TiC-gated stack of 2.1-nm-thick HfO$_{2}$ on 0.7-nm-thick SiO$_{2}$ whose oxygen plane lacks 3 of its atoms, whose contact plane lacks 4 and whose second plane hosts 3 N and 1 O by PBEsol → work of separation 10.9 J/m²
CoSi2 on Si, type B, 1/3 Al in plane 2, doped to 3 × 10²⁰ cm⁻³ by PBEsol → work of separation 3.09 J/m², depth of E$_{F}$ in the slab's own bands 0.00 eV
TiN deposited on a bilayer of 2.9-nm-thick HfO$_{2}$ atop 0.4-nm-thick SiO$_{2}$, with 1 Pt incorporated in the contact plane and 1 Al and 1 Y in the capping plane by PBEsol rigid separation → work of separation 7.25 J/m²
MoC gate on 1.8-nm-thick HfO$_{2}$ and 0.4-nm-thick SiO$_{2}$ with a capping plane containing 1 La and an oxygen plane containing 3 N by PBE → work of separation 6.81 J/m²
Cu Σ5(210) grain boundary with two B atoms by PBE → work of separation 2.79 J/m², solute segregation energy ΔE$_{seg}$ -1.27 eV per solute, excess volume per GB area ΔV/A 0.556 angstrom
type-B NiSi$_{2}$/Si interface with 1/3 ML Al in plane 1 and a doping concentration of 3 × 10²⁰ cm⁻³ by PBE → work of separation 2.15 J/m²
NbN/HfO$_{2}$/SiO$_{2}$ heterostructure (t_HfO$_{2}$ = 1.4 nm, t_SiO$_{2}$ = 0.8 nm) containing 3 O-plane N, 4 contact-plane W and 4 second-plane C by PBE → work of separation 6.32 J/m²